Calculated properties

monoclinic Ca2Sn2TeSeO12 (space group C2, monoclinic) by DFT-PBEsol => ΔH_mix relative to CaSnTeO6 (P312) and CaSnSeO6 (P312) 1.881 meV per atom